[PBEsol] In5Ga2As3Sb4 in Cm, neutral Sb-on-In antisite (site 5 of 5), 42-atom cell, from the pure elements: E_form = 1.27 eV
[OFR2] tetragonal intermetallic SrCa3Mg4 in P4/mmm, No. 123, neutral Ca-on-Sr antisite defect, 32-atom supercell, referenced to the pure elements (remark: doubtful: it includes the strain energy of another functional's geometry): E_form = 0.00 eV
[r2SCAN] orthorhombic Cd5ZnSTe5 in Pmm2, No. 25, neutral Te-site vacancy (site 2 of 5), 24-atom supercell, referenced to the pure elements: E_form = 2.85 eV
[MACE-MPA-0 (machine-learned potential)] rhombohedral Ge3Si in R3m, No. 160, neutral Ge-site vacancy (site 4 of 6), supercell of 72 atoms, under germanium-rich conditions: E_form = 1.82 eV
[SevenNet-l3i5 (machine-learned potential)] orthorhombic Sc4TeSe3 in Pmmm, No. 47, neutral Se-on-Te antisite defect, 32-atom supercell, referenced to the pure elements: E_form = -0.98 eV
[PBEsol] cubic barium scandium bismuth oxide (Ba4ScBi3O12) in Im-3m, No. 229, neutral Ba-site vacancy, 40-atom supercell, referenced to the pure elements (remark: doubtful: the cell's symmetry or starting geometry may have kept it from a lower structure): E_form = 6.20 eV
[PET-OMat-S (machine-learned potential)] MgSc2InN in P4/mmm, neutral Mg-on-Sc antisite, 30-atom cell, from the pure elements: E_form = 1.36 eV
[PET-OMat-S (machine-learned potential)] tetragonal intermetallic Ti5MoCu2 in I4/mmm, No. 139, neutral Ti-on-Mo antisite defect, 32-atom supercell, referenced to the pure elements: E_form = 0.40 eV
[PET-OMat-S (machine-learned potential)] trigonal tin germanide (SnGe5) in P-3m1, No. 164, neutral Ge-site vacancy (site 3 of 5), supercell of 36 atoms, under tin-rich conditions: E_form = 1.86 eV
[r2SCAN] MgMnCr4Se8 in F-43m, neutral Cr vacancy, 28-atom cell, from the pure elements: E_form = 4.17 eV
[r2SCAN] hexagonal intermetallic Y10In3Sn3 in P-62m, No. 189, neutral In-site vacancy, 32-atom supercell, referenced to the pure elements: E_form = 2.64 eV
[HSE06] VCr3 in Cmcm, neutral C interstitial, 32-atom cell, V-rich (remark: doubtful: it includes the strain energy of another functional's geometry): E_form = 0.37 eV